Relaxed structures from a DFT study of a free-standing (101) film of 8 cation layers cut from polar orthorhombic (Pca21) ZrO2; polar axis c, with 1 × (O replaced by 2 Cl) on each face per 37 Å² cell, faces named by its polarization as cut

They can include metastable forms, forms that only their symmetry keeps from distorting, and reference structures, such as a clean host or a free molecule. Many lattices were held, and may come from another functional. Learned potentials proposed many of the starting structures, and made any amorphous part.

A film (4 Cl, 30 O and 16 Zr atoms), relaxed in r2SCAN+rVV10:
50
Lattice="5.0622 0 0 0 7.3253 0 0 0 31.3" pbc="T T F"
Cl 0.566 0.242 6.98
Cl 2.653 5.041 7.964
O 4.869 2.298 9.155
Zr 0.924 0.508 9.306
O 2.238 2.087 9.417
Zr 1.047 3.904 9.429
O 0.145 5.789 9.617
Zr 3.614 2.18 10.859
O 2.418 4.223 10.925
O 2.346 7.305 10.982
O 4.853 0.54 11.086
Zr 3.858 5.807 11.165
O 4.946 3.771 11.293
O 2.633 2.24 12.667
O 0.113 5.897 12.72
Zr 1.309 0.281 12.871
Zr 1.305 3.906 12.934
O 2.627 5.606 13.063
O 0.223 1.989 13.245
O 2.598 0.413 14.482
O 0.044 4.129 14.593
Zr 3.834 2.064 14.682
Zr 3.84 5.737 14.717
O 2.55 3.705 14.835
O 0.063 0.013 14.876
O 0.038 2.189 16.343
O 2.621 5.922 16.356
Zr 1.3 0.192 16.526
Zr 1.311 3.827 16.539
O 2.58 1.809 16.641
O 0.125 5.522 16.789
O 2.813 3.936 17.938
O 0.135 0.387 18.231
Zr 3.825 2.003 18.275
Zr 3.83 5.668 18.327
O 2.661 0.052 18.505
O 0.195 3.528 18.564
O 2.605 2.198 19.987
Zr 1.393 0.088 20.148
O 2.417 5.385 20.086
O 4.955 5.841 20.108
Zr 1.182 3.705 20.365
O 0.157 1.626 20.659
O 2.889 0.151 21.591
O 4.852 3.829 21.777
Zr 3.618 5.471 21.778
Zr 3.657 2.103 21.968
O 2.432 3.785 22.104
Cl 0.477 6.542 22.997
Cl 3.785 1.862 24.32
